Simulation summary

compound  system  method  remark  net s spin on the atom (in its PAW sphere) [electrons]  net p spin on the atom (in its PAW sphere) [electrons]  net d spin on the atom (in its PAW sphere) [electrons]
amorphous InGaZnO4 generated with a cooling rate of 3 K/ps  Ga atom (neighbours O at 1.81, 1.91 and 1.96 Å; nearest metal Zn at 3.05 Å; 1.8 Å from the defect) with the most spin in its sphere at an O vacancy (charge +1; the missing O was bonded to 2 Ga and 1 Zn; nearest metals Ga at 1.8 Å, Zn at 2.0 Å, Ga at 2.6 Å, Ga at 3.0 Å and Zn at 3.5 Å)  r2SCAN meta-GGA  a learned potential made the glass; this form is never the stable one in HSE06  0.135  0.115  0.002